DFT results

1. monoclinic Ni2Ga2O5 (space group P2): r²SCAN+U theoretical density 6.25 g/cc, decomposition energy ΔE_d (compound minus competing phases) 23 meV/atom
2. orthorhombic Pd2InSb (space group Pmn21): r²SCAN theoretical density 9.56 g/cc, decomposition energy ΔE_d (compound minus competing phases) 11 meV/atom, cohesion energy 3.79 eV per atom, D(E_F) 0.27 per eV per atom
3. tetragonal Nd2Pd2Pb (space group P4/mbm): r²SCAN theoretical density 9.74 g/cc, D(E_F) 0.548 per eV per atom
4. monoclinic ScGa3O3 (space group C2/m): r²SCAN theoretical density 5.04 g/cc, decomposition energy ΔE_d (compound minus competing phases) 84 meV/atom, cohesion energy 5.06 eV per atom, D(E_F) 0.11 per eV per atom
5. triclinic CaNiMoO6 (space group P-1): r²SCAN+U theoretical density 4.31 g/cc, decomposition energy ΔE_d (compound minus competing phases) 189 meV/atom
6. trigonal HfNbSe4 (space group P3m1): r²SCAN+rVV10 theoretical density 6.73 g/cc, decomposition energy ΔE_d (compound minus competing phases) 45 meV/atom, cohesion energy 5.28 eV per atom, D(E_F) 0.24 per eV per atom
7. orthorhombic CeTm2O4 (space group Pnma): r²SCAN+U theoretical density 9.44 g/cc, decomposition energy ΔE_d (compound minus competing phases) 100 meV/atom
8. orthorhombic Sr2HfZn (space group Cmcm): r²SCAN theoretical density 4.51 g/cc, decomposition energy ΔE_d (compound minus competing phases) 127 meV/atom, cohesion energy 2.86 eV per atom, D(E_F) 0.72 per eV per atom
9. rhombohedral ZrBe4C3 (space group R-3m): r²SCAN theoretical density 4.02 g/cc, decomposition energy ΔE_d (compound minus competing phases) 60 meV/atom, cohesion energy 5.87 eV per atom, D(E_F) 0.06 per eV per atom
10. monoclinic LaScCo2C2 (space group P21): GGA-PBEsol theoretical density 6.86 g/cc, D(E_F) 0.52 per eV per atom
11. CaScO2 (space group R-3m): r²SCAN theoretical density 4.01 g/cc, decomposition energy ΔE_d (compound minus competing phases) 90 meV/atom, cohesion energy 6.09 eV per atom, D(E_F) 0.32 per eV per atom
12. monoclinic (KrF2)2·HF (space group Cm): r²SCAN+rVV10 theoretical density 3.53 g/cc, decomposition energy ΔE_d (compound minus competing phases) 30 meV/atom, cohesion energy 1.35 eV per atom
13. orthorhombic YScSe3 (space group Pnma), spin polarization neglected: r²SCAN+rVV10 theoretical density 5.14 g/cc, cohesion energy 5.41 eV per atom
14. rhombohedral CaSO4 (space group R3m): r²SCAN theoretical density 2.19 g/cc, decomposition energy ΔE_d (compound minus competing phases) 214 meV/atom, cohesion energy 4.91 eV per atom; vs measured: CaSO4 (Cmcm): cohesive energy = 2887.8 kJ/mol (298 K, standard enthalpy of atomisation); CaSO4 (anhydrite, Cmcm): density = 2.98 g/cm³ (specific gravity)
15. tetragonal Mn2TiSi (space group P4/mmm): r²SCAN theoretical density 6.12 g/cc, decomposition energy ΔE_d (compound minus competing phases) 121 meV/atom, cohesion energy 4.33 eV per atom, D(E_F) 0.62 per eV per atom
16. tetragonal Pa2Sn4O9 (space group I4/m): r²SCAN theoretical density 6.49 g/cc, decomposition energy ΔE_d (compound minus competing phases) 54 meV/atom, cohesion energy 5.91 eV per atom
17. rhombohedral ScGa4N5 (space group R3m): r²SCAN theoretical density 5.65 g/cc, decomposition energy ΔE_d (compound minus competing phases) 89 meV/atom, cohesion energy 4.80 eV per atom
18. monoclinic PtHf2S5 (space group C2/m): r²SCAN+rVV10 theoretical density 6.67 g/cc, decomposition energy ΔE_d (compound minus competing phases) 34 meV/atom, cohesion energy 5.81 eV per atom
19. monoclinic Nb2MoO6 (space group P2/c): r²SCAN theoretical density 6.19 g/cc, decomposition energy ΔE_d (compound minus competing phases) 25 meV/atom, cohesion energy 6.52 eV per atom
20. tetragonal Cu2TaAl (space group P4/nmm): r²SCAN theoretical density 10.06 g/cc, decomposition energy ΔE_d (compound minus competing phases) 110 meV/atom, cohesion energy 4.97 eV per atom, D(E_F) 0.47 per eV per atom
21. tetragonal Li2B4O7 (space group I41cd): r²SCAN theoretical density 2.41 g/cc, decomposition energy ΔE_d (compound minus competing phases) 1 meV/atom, cohesion energy 6.27 eV per atom; vs measured: density = 2.44 g/cm³ (diomignite, natural mineral, directly measured)
22. tetragonal KAlTe2 (space group I-42d): r²SCAN theoretical density 3.67 g/cc, cohesion energy 3.18 eV per atom
23. tetragonal W3RhP2 (space group I-4m2): r²SCAN+rVV10 theoretical density 13.56 g/cc, decomposition energy ΔE_d (compound minus competing phases) 113 meV/atom, cohesion energy 6.67 eV per atom, D(E_F) 0.34 per eV per atom
24. monoclinic Sb3Te5 (space group P2/c): r²SCAN+rVV10 theoretical density 6.27 g/cc, decomposition energy ΔE_d (compound minus competing phases) 14 meV/atom, cohesion energy 2.72 eV per atom